We ran r2SCAN+rVV10 on a single C adatom on Ir(111) and found that its shortest interatomic distance to Ir at the top of the lowest hopping barrier is 1.85 angstrom, its Δz from the clean surface's topmost atom, at the saddle point of the hop with the lowest activation energy is 1.26 angstrom, its net Bader charge at the saddle point of the lowest-energy hopping path is -0.42 e and its Hirshfeld spin moment (absolute value) of the diffusing adatom at the top of the lowest hopping barrier is 0.00 μB.